Computed values

According to r2SCAN+rVV10, a free-standing (001) film of 6 cation layers cut from monoclinic (P21/c) ZrO2 (2×1 cell, bare, doped with 2 Nd for Zr and 1 O vacancy per 54 Å² cell, dopants in the middle layers) (remark: not checked against measurements; the doped film is only metastable; includes a rearrangement of a face) has a solution energy (taking up hexagonal Nd2O3 and giving off monoclinic ZrO2) of 0.287 eV per Nd and a magnitude of the change on doping in the vacuum-level step of 0.56 eV.